{"formula": "Li2ZnGeO4", "sg": "Pmn2_1, #31", "case": "holes in the valence band", "xc": "HSE06 with spin–orbit coupling", "Seebeck coefficient at 900 K (doping 1e+18 per cm³) [μV/K]": 870, "Seebeck coefficient at 900 K (doping 1e+19 per cm³) [μV/K]": 672, "Seebeck coefficient at 900 K (doping 1e+20 per cm³) [μV/K]": 474, "Seebeck coefficient at 900 K (doping 1e+21 per cm³) [μV/K]": 278}